Simulation summary

formula & space group & theory & result & lab value \\
\hline
scheelite-type barium tungstate & - & r²SCAN & lattice constant a 5.644 Å; lattice constant c 12.68 Å; density 6.332 g/cm³; mean distance to the nearest neighbour 1.944 Å; shortest distance from Ba to its first shell of neighbours 2.746 Å; longest distance from Ba to its first shell of neighbours 2.791 Å & a = 5.65, c = 12.725 Å (tetragonal), density 6.4 g/cm³ (tetragonal) \\
AlCCo$_{2}$Fe & P4/mmm & r²SCAN & lattice constant a 3.758 Å; lattice constant c 3.726 Å; density 6.711 g/cm³; mean distance to the nearest neighbour 2.026 Å; mean distance from Al to its 12 nearest neighbours 2.650 Å & - \\